Compound	Space group	Case	Method	Nearest-neighbor Ge-Te distance (charge state +2) [Å]	Ge off-site displacement, q = +2 [Å]	Nearest-neighbor Ge-Te distance (charge state +1) [Å]	Ge off-site displacement, q = +1 [Å]	Nearest-neighbor Ge-Te distance (charge state -1) [Å]	Ge off-site displacement, q = -1 [Å]
Mg3CdTe4	P-43m	Ge on Cd's site, an ordered alloy	DD-RSH-CAM	2.62	0.02	2.75	0.00	2.88	1.16